Computed values

r2SCAN, of the electrons alone, at long wavelengths run on TaO(AsO₄) (P2₁2₁2₁) finished: Δn = 0.084, refractive index n = 1.898